When RbAg3S2 (C2/m) is calculated with DFT-r2SCAN, the density ρ is 5.64 g/cm3, the formation energy with respect to competing phases is 9 meV atom⁻¹ and the cohesion energy is 3.04 eV/atom. When rock-salt YTe is calculated with r²SCAN+rVV10, the density ρ is 6.20 g/cm3, the cohesion energy is 4.95 eV/atom and the density of states at the Fermi energy is 0.564 per eV per atom. In the lab, Ga4 S7 Sn1 (Pc) shows a density of 3.757 g/cm³ (monoclinic, calculated from X-ray cell). We ran DFT-r2SCAN on Ga4 S7 Sn1 (#7) and found that its density ρ is 3.66 g/cm3, its formation energy with respect to competing phases is -12 meV atom⁻¹ and its cohesion energy is 3.70 eV/atom. When As1 Ga1 S1 Zn1 (#31) is calculated with DFT-r2SCAN, the density ρ is 4.74 g/cm3, the formation energy with respect to competing phases is 38 meV atom⁻¹ and the cohesion energy is 3.20 eV/atom. When orthorhombic Ni2Ge is calculated with DFT (LDA), the density ρ is 9.48 g/cm3 and the density of states at the Fermi energy is 0.52 per eV per atom. When C3 O2 Zr6 (#12) is calculated with DFT-r2SCAN, the density ρ is 6.74 g/cm3, the formation energy with respect to competing phases is -25 meV atom⁻¹, the cohesion energy is 7.38 eV/atom and the density of states at the Fermi energy is 0.27 per eV per atom. When Gd2CoAl4Ge2 (I4/mmm) is calculated with DFT-r2SCAN, the density ρ is 6.24 g/cm3, the formation energy with respect to competing phases is -54 meV atom⁻¹, the cohesion energy is 4.54 eV/atom and the density of states at the Fermi energy is 0.22 per eV per atom. We ran vdW-DF3-opt2 on O1 Sc2 Sn2 Sr2 (#139) and found that its density ρ is 4.99 g/cm3, its formation energy with respect to competing phases is -52 meV atom⁻¹ and its density of states at the Fermi energy is 0.11 per eV per atom. When AcMnO3 (Pm-3m) is calculated with r²SCAN+rVV10, the density ρ is 8.89 g/cm3, the formation energy with respect to competing phases is -68 meV atom⁻¹, the cohesion energy is 6.27 eV/atom and the density of states at the Fermi energy is 0.10 per eV per atom. When Sb2 Zn1 Zr5 (#140) is calculated with DFT-r2SCAN, the density ρ is 7.43 g/cm3, the formation energy with respect to competing phases is -2 meV atom⁻¹, the cohesion energy is 5.05 eV/atom and the density of states at the Fermi energy is 0.60 per eV per atom. We ran DFT-r2SCAN on Ca1 Cu4 P2 (#136) and found that its density ρ is 5.97 g/cm3, its formation energy with respect to competing phases is -25 meV atom⁻¹, its cohesion energy is 4.01 eV/atom and its density of states at the Fermi energy is 0.16 per eV per atom. When Co2 Ga3 Mn1 (#123) (spin-paired calculation) is calculated with DFT-r2SCAN, the density ρ is 9.04 g/cm3, the cohesion energy is 3.52 eV/atom and the density of states at the Fermi energy is 1.045 per eV per atom. When Na1 Sb1 Sn1 Te3 (#12) is calculated with r²SCAN+rVV10, the density ρ is 5.75 g/cm3, the formation energy with respect to competing phases is 11 meV atom⁻¹ and the cohesion energy is 2.92 eV/atom. Experimentally, Na1 O8 Sc1 W2 (P2/c) has a density of 6.34 g/cm³ (single crystal). When Na1 O8 Sc1 W2 (#13) (spin-paired calculation) is calculated with DFT-r2SCAN, the density ρ is 6.59 g/cm3 and the cohesion energy is 6.33 eV/atom. When B6 Ba2 O12 Pb1 (#148) is calculated with DFT-r2SCAN, the density ρ is 4.36 g/cm3, the formation energy with respect to competing phases is 10 meV atom⁻¹ and the cohesion energy is 6.40 eV/atom. We ran DFT-r2SCAN on Rb2Tl2V2O7 (P-3m1) and found that its density ρ is 5.41 g/cm3, its formation energy with respect to competing phases is -27 meV atom⁻¹ and its cohesion energy is 4.86 eV/atom.